Relaxed structures from a DFT study of a neutral Bi atom on Si's site in H-covered Si(001)-2×1, strained by +1.5% in its plane

They can include metastable forms and reference structures, such as a clean host or a free molecule. Learned potentials proposed many of the starting structures, and made any amorphous part.

A slab (BiH48Si223, net moment 1 μB), relaxed in r2SCAN+rVV10 with the first 64 atoms held:
272
Lattice="15.6054 0 0 0 15.6054 0 0 0 32.5" pbc="T T F"
H 1.144 1.951 6
H 2.758 1.951 6
H 5.045 1.951 6
H 6.659 1.951 6
H 8.946 1.951 6
H 10.56 1.951 6
H 12.848 1.951 6
H 14.462 1.951 6
H 1.144 5.852 6
H 2.758 5.852 6
H 5.045 5.852 6
H 6.659 5.852 6
H 8.946 5.852 6
H 10.56 5.852 6
H 12.848 5.852 6
H 14.462 5.852 6
H 1.144 9.753 6
H 2.758 9.753 6
H 5.045 9.753 6
H 6.659 9.753 6
H 8.946 9.753 6
H 10.56 9.753 6
H 12.848 9.753 6
H 14.462 9.753 6
H 1.144 13.655 6
H 2.758 13.655 6
H 5.045 13.655 6
H 6.659 13.655 6
H 8.946 13.655 6
H 10.56 13.655 6
H 12.848 13.655 6
H 14.462 13.655 6
Si 0 1.951 6.955
Si 3.901 1.951 6.955
Si 7.803 1.951 6.955
Si 11.704 1.951 6.955
Si 0 5.852 6.955
Si 3.901 5.852 6.955
Si 7.803 5.852 6.955
Si 11.704 5.852 6.955
Si 0 9.753 6.955
Si 3.901 9.753 6.955
Si 7.803 9.753 6.955
Si 11.704 9.753 6.955
Si 0 13.655 6.955
Si 3.901 13.655 6.955
Si 7.803 13.655 6.955
Si 11.704 13.655 6.955
Si 0 0 8.3
Si 3.901 0 8.3
Si 7.803 0 8.3
Si 11.704 0 8.3
Si 0 3.901 8.3
Si 3.901 3.901 8.3
Si 7.803 3.901 8.3
Si 11.704 3.901 8.3
Si 0 7.803 8.3
Si 3.901 7.803 8.3
Si 7.803 7.803 8.3
Si 11.704 7.803 8.3
Si 0 11.704 8.3
Si 3.901 11.704 8.3
Si 7.803 11.704 8.3
Si 11.704 11.704 8.3
Si 1.951 0 9.64
Si 5.852 0 9.646
Si 9.753 0 9.64
Si 13.655 0 9.646
Si 1.951 3.901 9.639
Si 5.852 3.902 9.646
Si 9.753 3.902 9.639
Si 13.654 3.902 9.645
Si 1.951 7.803 9.639
Si 5.852 7.803 9.646
Si 9.753 7.803 9.639
Si 13.654 7.803 9.646
Si 1.951 11.704 9.639
Si 5.852 11.704 9.646
Si 9.753 11.704 9.639
Si 13.654 11.704 9.645
Si 1.951 1.951 10.98
Si 5.853 1.951 10.992
Si 9.753 1.951 10.98
Si 13.654 1.952 10.991
Si 1.951 5.852 10.98
Si 5.852 5.852 10.992
Si 9.753 5.852 10.98
Si 13.654 5.852 10.992
Si 1.951 9.753 10.98
Si 5.852 9.753 10.992
Si 9.753 9.753 10.98
Si 13.654 9.753 10.992
Si 1.951 13.654 10.981
Si 5.853 13.654 10.991
Si 9.753 13.654 10.98
Si 13.654 13.654 10.991
Si 0.006 1.952 12.328
Si 3.896 1.951 12.329
Si 7.81 1.951 12.33
Si 11.696 1.952 12.33
Si 0.007 5.853 12.329
Si 3.895 5.852 12.329
Si 7.81 5.852 12.33
Si 11.696 5.853 12.329
Si 0.007 9.752 12.329
Si 3.895 9.753 12.329
Si 7.81 9.752 12.33
Si 11.696 9.753 12.33
Si 0.006 13.653 12.328
Si 3.896 13.654 12.329
Si 7.81 13.653 12.33
Si 11.696 13.654 12.33
Si 0.008 0 13.666
Si 3.894 0 13.672
Si 7.814 0 13.672
Si 11.693 0 13.672
Si 0.009 3.903 13.673
Si 3.891 3.902 13.674
Si 7.814 3.902 13.674
Si 11.693 3.903 13.674
Si 0.009 7.802 13.673
Si 3.891 7.803 13.674
Si 7.813 7.802 13.675
Si 11.692 7.803 13.674
Si 0.009 11.702 13.673
Si 3.892 11.703 13.674
Si 7.814 11.702 13.674
Si 11.693 11.703 13.674
Si 1.949 0 15.028
Si 5.856 0 14.995
Si 9.753 0 15.04
Si 13.654 0 14.99
Si 1.95 3.903 15.039
Si 5.853 3.903 14.995
Si 9.753 3.903 15.042
Si 13.654 3.904 14.994
Si 1.95 7.803 15.039
Si 5.852 7.803 14.995
Si 9.754 7.802 15.042
Si 13.654 7.802 14.994
Si 1.95 11.702 15.039
Si 5.853 11.702 14.995
Si 9.753 11.702 15.043
Si 13.654 11.701 14.994
Si 5.855 1.952 16.329
Si 13.654 1.951 16.323
Si 5.853 5.854 16.331
Si 13.652 5.854 16.331
Si 5.852 9.752 16.331
Si 13.652 9.751 16.331
Si 5.855 13.653 16.329
Si 13.655 13.654 16.323
Si 1.949 1.947 16.382
Si 9.753 1.951 16.393
Si 1.95 5.854 16.395
Si 9.753 5.854 16.399
Si 1.95 9.751 16.394
Si 9.753 9.751 16.399
Si 1.949 13.659 16.382
Si 9.754 13.654 16.393
Si 3.932 1.946 17.692
Si 15.571 1.948 17.695
Si 7.771 1.954 17.708
Si 11.741 1.951 17.7
Si 3.936 5.853 17.705
Si 7.767 5.853 17.71
Si 11.737 5.856 17.711
Si 15.569 5.853 17.703
Si 11.737 9.749 17.711
Si 3.936 9.752 17.706
Si 7.767 9.752 17.71
Si 15.569 9.752 17.704
Si 3.931 13.66 17.692
Si 7.771 13.651 17.708
Si 11.741 13.653 17.701
Si 15.573 13.657 17.695
Si 3.948 0 19.041
Si 7.754 0 19.047
Si 11.758 0 19.04
Si 15.558 0 19.041
Si 3.941 3.893 19.034
Si 11.757 3.9 19.047
Si 15.558 3.896 19.037
Si 3.94 11.713 19.034
Si 11.756 11.704 19.047
Si 15.557 11.708 19.038
Si 7.758 3.906 19.057
Si 3.951 7.803 19.055
Si 7.751 7.802 19.059
Si 11.745 7.802 19.064
Si 15.551 7.802 19.051
Si 7.757 11.699 19.056
Si 1.951 0 20.28
Si 9.761 -0.001 20.275
Si 1.948 3.898 20.279
Si 9.76 3.912 20.296
Si 1.947 7.803 20.286
Si 9.745 7.802 20.309
Si 1.947 11.708 20.279
Si 9.758 11.692 20.297
Si 5.846 0 20.487
Si 13.657 -0.001 20.487
Si 5.842 3.889 20.479
Si 13.663 3.889 20.48
Si 5.852 7.803 20.508
Si 13.65 7.802 20.503
Si 5.841 11.717 20.478
Si 13.662 11.713 20.481
Si 1.95 1.95 21.584
Si 9.761 1.947 21.58
Si 1.945 5.848 21.583
Si 9.754 5.857 21.617
Si 9.751 9.747 21.619
Si 1.944 9.757 21.583
Si 1.95 13.656 21.584
Si 9.76 13.657 21.58
Si 5.848 1.946 21.875
Si 13.66 1.946 21.871
Si 5.82 5.827 21.864
Si 13.664 5.834 21.868
Si 5.817 9.779 21.862
Si 13.662 9.77 21.869
Si 5.847 13.659 21.875
Si 13.659 13.657 21.872
Si 7.883 5.652 23.034
Si 7.878 9.957 23.032
Si 0.123 1.948 23.081
Si 3.776 1.948 23.083
Si 7.929 1.912 23.067
Si 11.588 1.942 23.076
Si 0.122 5.846 23.083
Si 3.764 5.845 23.088
Si 11.604 5.833 23.092
Si 0.121 9.759 23.083
Si 3.764 9.76 23.087
Si 11.602 9.77 23.093
Si 0.123 13.657 23.081
Si 3.775 13.657 23.083
Si 7.928 13.694 23.067
Si 11.587 13.661 23.076
Si 0.742 0 24.281
Si 3.153 0 24.282
Si 8.557 0 24.277
Si 10.965 -0.001 24.28
Si 8.554 3.808 24.295
Si 0.74 3.896 24.282
Si 3.151 3.894 24.285
Si 10.964 3.881 24.286
Si 0.738 7.803 24.276
Si 3.152 7.802 24.28
Si 11.26 7.8 24.332
Si 0.74 11.709 24.282
Si 3.151 11.711 24.285
Si 10.962 11.723 24.287
Si 8.551 11.798 24.295
Bi 8.504 7.801 24.612
H 0.224 0 25.681
H 3.671 0 25.684
H 8.028 0 25.674
H 11.487 -0.002 25.679
H 8.014 3.833 25.688
H 0.221 3.896 25.683
H 3.67 3.897 25.686
H 11.479 3.877 25.689
H 0.225 7.803 25.679
H 3.666 7.803 25.682
H 11.905 7.801 25.678
H 0.221 11.709 25.683
H 3.67 11.707 25.686
H 11.476 11.727 25.689
H 8.011 11.773 25.688
H 7.971 7.772 26.378

A slab (BiH48Si223, net moment 1 μB), relaxed in r2SCAN+rVV10 with the first 64 atoms held:
272
Lattice="15.6054 0 0 0 15.6054 0 0 0 32.5" pbc="T T F"
H 1.144 1.951 6
H 2.758 1.951 6
H 5.045 1.951 6
H 6.659 1.951 6
H 8.946 1.951 6
H 10.56 1.951 6
H 12.848 1.951 6
H 14.462 1.951 6
H 1.144 5.852 6
H 2.758 5.852 6
H 5.045 5.852 6
H 6.659 5.852 6
H 8.946 5.852 6
H 10.56 5.852 6
H 12.848 5.852 6
H 14.462 5.852 6
H 1.144 9.753 6
H 2.758 9.753 6
H 5.045 9.753 6
H 6.659 9.753 6
H 8.946 9.753 6
H 10.56 9.753 6
H 12.848 9.753 6
H 14.462 9.753 6
H 1.144 13.655 6
H 2.758 13.655 6
H 5.045 13.655 6
H 6.659 13.655 6
H 8.946 13.655 6
H 10.56 13.655 6
H 12.848 13.655 6
H 14.462 13.655 6
Si 0 1.951 6.955
Si 3.901 1.951 6.955
Si 7.803 1.951 6.955
Si 11.704 1.951 6.955
Si 0 5.852 6.955
Si 3.901 5.852 6.955
Si 7.803 5.852 6.955
Si 11.704 5.852 6.955
Si 0 9.753 6.955
Si 3.901 9.753 6.955
Si 7.803 9.753 6.955
Si 11.704 9.753 6.955
Si 0 13.655 6.955
Si 3.901 13.655 6.955
Si 7.803 13.655 6.955
Si 11.704 13.655 6.955
Si 0 0 8.3
Si 3.901 0 8.3
Si 7.803 0 8.3
Si 11.704 0 8.3
Si 0 3.901 8.3
Si 3.901 3.901 8.3
Si 7.803 3.901 8.3
Si 11.704 3.901 8.3
Si 0 7.803 8.3
Si 3.901 7.803 8.3
Si 7.803 7.803 8.3
Si 11.704 7.803 8.3
Si 0 11.704 8.3
Si 3.901 11.704 8.3
Si 7.803 11.704 8.3
Si 11.704 11.704 8.3
Si 1.951 0 9.64
Si 5.852 0 9.645
Si 9.753 0 9.639
Si 13.654 0.001 9.645
Si 1.951 3.901 9.64
Si 5.852 3.902 9.645
Si 9.753 3.901 9.639
Si 13.654 3.901 9.646
Si 1.951 7.803 9.64
Si 5.852 7.802 9.645
Si 9.753 7.803 9.639
Si 13.654 7.803 9.646
Si 1.951 11.704 9.64
Si 5.852 11.704 9.645
Si 9.753 11.704 9.639
Si 13.654 11.703 9.645
Si 1.952 1.951 10.981
Si 5.853 1.951 10.991
Si 9.753 1.951 10.98
Si 13.654 1.951 10.992
Si 1.951 5.852 10.98
Si 5.853 5.852 10.991
Si 9.753 5.852 10.98
Si 13.654 5.852 10.991
Si 1.951 9.753 10.981
Si 5.853 9.753 10.991
Si 9.753 9.753 10.98
Si 13.654 9.753 10.992
Si 1.95 13.655 10.982
Si 5.853 13.655 10.991
Si 9.752 13.655 10.979
Si 13.651 13.655 10.989
Si 0.007 1.951 12.329
Si 3.897 1.951 12.329
Si 7.81 1.951 12.33
Si 11.696 1.951 12.329
Si 0.006 5.852 12.328
Si 3.896 5.852 12.329
Si 7.81 5.852 12.329
Si 11.696 5.852 12.329
Si 0.007 9.753 12.329
Si 3.897 9.753 12.329
Si 7.81 9.752 12.33
Si 11.696 9.753 12.329
Si 0.001 13.655 12.326
Si 3.897 13.655 12.33
Si 7.81 13.654 12.33
Si 11.694 13.655 12.328
Si 3.896 0.001 13.672
Si 7.814 0 13.673
Si 11.691 0 13.672
Si 0.009 3.902 13.673
Si 3.894 3.902 13.673
Si 7.814 3.902 13.674
Si 11.692 3.902 13.674
Si 0.009 7.801 13.673
Si 3.894 7.803 13.673
Si 7.814 7.802 13.674
Si 11.692 7.802 13.674
Si 0.006 11.705 13.67
Si 3.896 11.703 13.672
Si 7.814 11.703 13.673
Si 11.691 11.704 13.672
Si 0.006 15.604 13.67
Si 5.857 0.001 14.998
Si 9.752 0.001 15.042
Si 13.651 0.002 14.993
Si 1.952 3.902 15.035
Si 5.854 3.902 14.997
Si 9.753 3.902 15.042
Si 13.653 3.903 14.995
Si 1.952 7.802 15.035
Si 5.854 7.802 14.997
Si 9.753 7.802 15.042
Si 13.653 7.801 14.995
Si 1.95 11.708 15.029
Si 5.857 11.703 14.998
Si 9.752 11.703 15.042
Si 13.651 11.702 14.993
Si 1.951 15.601 15.029
Si 5.855 1.953 16.333
Si 13.646 1.954 16.329
Si 5.854 5.852 16.332
Si 13.651 5.852 16.332
Si 5.855 9.751 16.333
Si 13.646 9.75 16.329
Si 5.862 13.655 16.332
Si 13.659 13.655 16.322
Si 1.944 1.944 16.378
Si 9.751 1.952 16.397
Si 1.953 5.852 16.39
Si 9.754 5.852 16.398
Si 1.944 9.76 16.377
Si 9.751 9.752 16.397
Si 1.965 13.655 16.386
Si 9.755 13.655 16.394
Si 3.925 1.939 17.687
Si 15.568 1.948 17.693
Si 7.772 1.955 17.716
Si 11.731 1.958 17.713
Si 3.937 5.852 17.705
Si 7.769 5.852 17.712
Si 11.735 5.852 17.714
Si 15.572 5.852 17.699
Si 7.772 9.749 17.716
Si 11.731 9.746 17.713
Si 3.924 9.765 17.687
Si 15.568 9.756 17.693
Si 3.949 13.655 17.71
Si 7.775 13.655 17.714
Si 11.745 13.654 17.697
Si 15.584 13.655 17.687
Si 3.931 3.883 19.028
Si 15.547 3.897 19.036
Si 3.93 7.821 19.028
Si 15.547 7.807 19.037
Si 11.763 11.706 19.041
Si 15.573 11.709 19.031
Si 11.763 15.604 19.041
Si 15.573 15.6 19.031
Si 3.964 0.003 19.052
Si 7.765 0.003 19.058
Si 7.758 3.909 19.064
Si 11.738 3.909 19.069
Si 7.758 7.795 19.064
Si 11.737 7.795 19.069
Si 3.965 11.701 19.051
Si 7.766 11.701 19.058
Si 1.962 -0.001 20.28
Si 9.772 0 20.288
Si 1.936 3.894 20.275
Si 9.742 3.914 20.338
Si 1.936 7.81 20.275
Si 9.742 7.789 20.338
Si 1.962 11.705 20.28
Si 9.772 11.703 20.288
Si 5.867 0.007 20.508
Si 5.827 3.872 20.463
Si 13.653 3.902 20.493
Si 5.827 7.831 20.463
Si 13.652 7.802 20.493
Si 5.867 11.697 20.508
Si 13.677 11.715 20.469
Si 13.677 15.595 20.469
Si 1.962 1.948 21.584
Si 9.788 1.944 21.603
Si 1.874 5.852 21.563
Si 1.962 9.756 21.584
Si 9.787 9.76 21.603
Si 1.965 13.655 21.585
Si 9.774 13.654 21.587
Si 5.623 5.852 21.723
Si 9.776 5.852 21.681
Si 13.686 1.932 21.848
Si 13.686 9.772 21.848
Si 5.874 1.959 21.907
Si 13.638 5.852 21.881
Si 5.873 9.745 21.908
Si 5.866 13.655 21.885
Si 13.676 13.655 21.862
Si 3.678 5.852 23.048
Si 0.134 1.942 23.075
Si 7.978 1.892 23.107
Si 11.641 1.922 23.069
Si 3.785 1.952 23.091
Si 0.085 5.852 23.089
Si 0.133 9.762 23.074
Si 3.784 9.752 23.091
Si 7.977 9.811 23.107
Si 11.64 9.782 23.069
Si 0.136 13.655 23.077
Si 3.79 13.655 23.086
Si 7.946 13.654 23.079
Si 11.612 13.654 23.073
Si 11.61 5.852 23.156
Bi 7.749 5.851 23.487
Si 3.164 -0.001 24.285
Si 11.127 3.834 24.338
Si 0.722 3.897 24.277
Si 3.132 3.903 24.272
Si 0.721 7.807 24.277
Si 3.131 7.801 24.272
Si 11.126 7.87 24.337
Si 0.752 11.707 24.28
Si 3.163 11.706 24.285
Si 8.587 11.744 24.285
Si 10.997 11.715 24.279
Si 0.752 15.602 24.28
Si 8.588 15.565 24.284
Si 10.998 15.594 24.279
Si 8.781 3.563 24.533
Si 8.78 8.139 24.532
H 3.678 -0.001 25.687
H 11.744 3.817 25.697
H 0.205 3.888 25.678
H 3.664 3.945 25.667
H 0.204 7.817 25.678
H 3.663 7.759 25.667
H 11.743 7.887 25.697
H 0.231 11.706 25.679
H 3.678 11.705 25.687
H 8.066 11.73 25.684
H 11.522 11.715 25.677
H 0.231 15.603 25.68
H 8.067 15.579 25.684
H 11.523 15.595 25.677
H 8.307 3.473 25.944
H 8.305 8.229 25.943

A slab (BiH48Si223, net moment 1 μB), relaxed in r2SCAN+rVV10 with the first 64 atoms held:
272
Lattice="15.6054 0 0 0 15.6054 0 0 0 32.5" pbc="T T F"
H 1.144 1.951 6
H 2.758 1.951 6
H 5.045 1.951 6
H 6.659 1.951 6
H 8.946 1.951 6
H 10.56 1.951 6
H 12.848 1.951 6
H 14.462 1.951 6
H 1.144 5.852 6
H 2.758 5.852 6
H 5.045 5.852 6
H 6.659 5.852 6
H 8.946 5.852 6
H 10.56 5.852 6
H 12.848 5.852 6
H 14.462 5.852 6
H 1.144 9.753 6
H 2.758 9.753 6
H 5.045 9.753 6
H 6.659 9.753 6
H 8.946 9.753 6
H 10.56 9.753 6
H 12.848 9.753 6
H 14.462 9.753 6
H 1.144 13.655 6
H 2.758 13.655 6
H 5.045 13.655 6
H 6.659 13.655 6
H 8.946 13.655 6
H 10.56 13.655 6
H 12.848 13.655 6
H 14.462 13.655 6
Si 0 1.951 6.955
Si 3.901 1.951 6.955
Si 7.803 1.951 6.955
Si 11.704 1.951 6.955
Si 0 5.852 6.955
Si 3.901 5.852 6.955
Si 7.803 5.852 6.955
Si 11.704 5.852 6.955
Si 0 9.753 6.955
Si 3.901 9.753 6.955
Si 7.803 9.753 6.955
Si 11.704 9.753 6.955
Si 0 13.655 6.955
Si 3.901 13.655 6.955
Si 7.803 13.655 6.955
Si 11.704 13.655 6.955
Si 0 0 8.3
Si 3.901 0 8.3
Si 7.803 0 8.3
Si 11.704 0 8.3
Si 0 3.901 8.3
Si 3.901 3.901 8.3
Si 7.803 3.901 8.3
Si 11.704 3.901 8.3
Si 0 7.803 8.3
Si 3.901 7.803 8.3
Si 7.803 7.803 8.3
Si 11.704 7.803 8.3
Si 0 11.704 8.3
Si 3.901 11.704 8.3
Si 7.803 11.704 8.3
Si 11.704 11.704 8.3
Si 1.951 0 9.64
Si 5.852 0 9.645
Si 9.753 0 9.64
Si 13.655 0.001 9.644
Si 1.951 3.901 9.64
Si 5.852 3.902 9.645
Si 9.753 3.901 9.64
Si 13.655 3.902 9.645
Si 1.951 7.803 9.64
Si 5.852 7.802 9.645
Si 9.753 7.803 9.64
Si 13.655 7.802 9.645
Si 1.951 11.704 9.64
Si 5.852 11.704 9.645
Si 9.753 11.704 9.64
Si 13.655 11.703 9.644
Si 1.951 1.951 10.981
Si 5.852 1.951 10.991
Si 9.753 1.951 10.981
Si 13.655 1.951 10.992
Si 1.951 5.852 10.981
Si 5.852 5.852 10.992
Si 9.753 5.852 10.981
Si 13.655 5.852 10.991
Si 1.951 9.753 10.98
Si 5.852 9.753 10.991
Si 9.753 9.753 10.981
Si 13.655 9.753 10.992
Si 1.951 13.655 10.98
Si 5.852 13.655 10.99
Si 9.753 13.655 10.98
Si 13.655 13.655 10.984
Si 0.007 1.951 12.33
Si 3.895 1.951 12.33
Si 7.809 1.951 12.329
Si 11.697 1.951 12.33
Si 0.006 5.852 12.329
Si 3.894 5.852 12.33
Si 7.809 5.852 12.33
Si 11.698 5.852 12.329
Si 0.007 9.753 12.33
Si 3.895 9.753 12.329
Si 7.809 9.753 12.329
Si 11.697 9.753 12.33
Si 0.003 13.655 12.323
Si 3.895 13.655 12.328
Si 7.809 13.655 12.328
Si 11.701 13.654 12.323
Si 3.892 0 13.672
Si 7.811 0 13.672
Si 0.01 3.902 13.674
Si 3.891 3.902 13.674
Si 7.813 3.902 13.674
Si 11.695 3.902 13.674
Si 0.009 7.802 13.674
Si 3.891 7.802 13.674
Si 7.812 7.802 13.674
Si 11.694 7.802 13.674
Si 0.007 11.707 13.668
Si 3.893 11.704 13.672
Si 7.812 11.704 13.672
Si 11.698 11.707 13.668
Si 0.007 15.602 13.669
Si 11.697 15.603 13.668
Si 5.852 -0.001 14.997
Si 13.654 0.001 14.994
Si 1.951 3.901 15.039
Si 5.852 3.901 14.995
Si 9.753 3.901 15.038
Si 13.655 3.902 14.996
Si 1.951 7.803 15.039
Si 5.852 7.803 14.995
Si 9.753 7.803 15.038
Si 13.654 7.801 14.996
Si 1.948 11.71 15.029
Si 5.852 11.704 14.997
Si 9.757 11.71 15.03
Si 13.655 11.703 14.994
Si 1.947 15.6 15.03
Si 9.756 15.599 15.029
Si 5.852 1.952 16.331
Si 13.655 1.953 16.33
Si 5.852 5.852 16.33
Si 13.655 5.852 16.332
Si 5.852 9.752 16.331
Si 13.655 9.751 16.33
Si 5.852 13.655 16.335
Si 13.655 13.655 16.326
Si 1.94 1.942 16.379
Si 9.764 1.941 16.379
Si 1.952 5.852 16.395
Si 9.752 5.852 16.395
Si 1.94 9.762 16.379
Si 9.764 9.762 16.379
Si 1.955 13.654 16.39
Si 9.749 13.655 16.39
Si 3.923 1.936 17.688
Si 7.781 1.936 17.688
Si 11.739 1.951 17.702
Si 15.571 1.951 17.703
Si 3.937 5.853 17.706
Si 7.767 5.851 17.706
Si 11.736 5.852 17.706
Si 15.574 5.852 17.706
Si 3.923 9.768 17.688
Si 7.781 9.768 17.688
Si 11.738 9.752 17.702
Si 15.57 9.753 17.702
Si 3.936 13.655 17.712
Si 7.768 13.654 17.712
Si 11.733 13.656 17.695
Si 15.577 13.654 17.696
Si 3.918 3.882 19.025
Si 7.785 3.881 19.024
Si 11.75 3.902 19.05
Si 15.558 3.902 19.05
Si 3.919 7.823 19.024
Si 7.786 7.822 19.025
Si 11.751 7.802 19.05
Si 15.559 7.802 19.05
Si 11.748 11.707 19.039
Si 15.56 11.706 19.04
Si 11.749 15.604 19.039
Si 15.562 15.602 19.04
Si 3.951 0.002 19.057
Si 7.755 0.002 19.057
Si 3.949 11.702 19.057
Si 7.753 11.701 19.057
Si 1.95 0 20.288
Si 9.757 0.001 20.288
Si 1.944 3.902 20.306
Si 9.758 3.903 20.306
Si 1.945 7.801 20.306
Si 9.76 7.802 20.306
Si 1.947 11.703 20.288
Si 9.754 11.704 20.288
Si 5.852 3.683 20.367
Si 5.851 8.021 20.366
Si 13.655 3.898 20.487
Si 13.655 7.806 20.487
Si 5.851 11.716 20.509
Si 13.654 11.713 20.469
Si 5.853 15.593 20.509
Si 13.655 15.596 20.469
Si 1.941 1.947 21.598
Si 9.763 1.948 21.599
Si 1.896 5.852 21.614
Si 9.808 5.852 21.614
Si 1.941 9.756 21.599
Si 9.763 9.757 21.598
Si 1.949 13.654 21.586
Si 9.755 13.655 21.586
Si 13.655 1.932 21.846
Si 13.655 9.772 21.846
Si 5.853 1.907 21.92
Si 13.655 5.852 21.869
Si 5.851 9.797 21.92
Si 5.852 13.655 21.89
Si 13.655 13.655 21.863
Bi 5.852 5.852 21.963
Si 0.095 1.93 23.073
Si 11.609 1.928 23.073
Si 3.756 1.951 23.112
Si 7.948 1.952 23.113
Si 0.08 5.852 23.105
Si 11.624 5.852 23.104
Si 0.095 9.776 23.073
Si 3.756 9.752 23.113
Si 7.948 9.753 23.111
Si 11.609 9.774 23.073
Si 0.117 13.655 23.074
Si 3.771 13.655 23.087
Si 7.933 13.655 23.087
Si 11.587 13.655 23.073
Si 3.521 5.853 23.292
Si 8.183 5.852 23.292
Si 0.643 3.873 24.299
Si 11.061 3.872 24.299
Si 0.643 7.832 24.3
Si 11.061 7.831 24.299
Si 0.727 11.714 24.28
Si 3.138 11.715 24.29
Si 8.566 11.715 24.29
Si 10.977 11.713 24.28
Si 0.727 15.597 24.28
Si 3.138 15.595 24.29
Si 8.566 15.595 24.29
Si 10.978 15.596 24.28
Si 3.045 3.836 24.383
Si 8.661 3.837 24.384
Si 3.043 7.867 24.384
Si 8.659 7.868 24.383
H 0.081 3.866 25.683
H 11.624 3.866 25.683
H 0.08 7.838 25.683
H 11.623 7.838 25.683
H 0.203 11.715 25.679
H 3.648 11.716 25.694
H 8.055 11.716 25.693
H 11.5 11.714 25.679
H 0.204 15.597 25.679
H 3.649 15.595 25.694
H 8.056 15.594 25.694
H 11.501 15.596 25.679
H 3.548 3.82 25.788
H 8.158 3.821 25.789
H 3.546 7.884 25.789
H 8.157 7.884 25.788
